| compound | space group | functional | remark | formation energy referenced to the R3 phases of KLiTa₂O₆ and KLiNb₂O₆ [meV atom⁻¹] |
|---|---|---|---|---|
| NbTaLiKO₆ | R3, no. 146 | SevenNet-0 (machine-learned potential) | doubtful: the cell and its end members may not have kept one structure | 1.096 |